Computed values

Bis(1-dimethylamino-2-propoxo)copper adsorbed on a full inhibitor layer of aniline (bound by aniline → C6H6N* + ½ H2; 4.5 per nm²) on pristine TiN(100) (supercell area of 1.78 nm²) was studied in r2SCAN+rVV10 (remark: its electronic state is in doubt), where its shortest distance from the molecule's Cu to an inhibitor's H equals 2.54 Å, its Δz of the precursor's Cu from the undisturbed layer's top heavy atom, positive above it equals 3.4 Å and its adsorbate net charge from Bader analysis equals 0.02 e.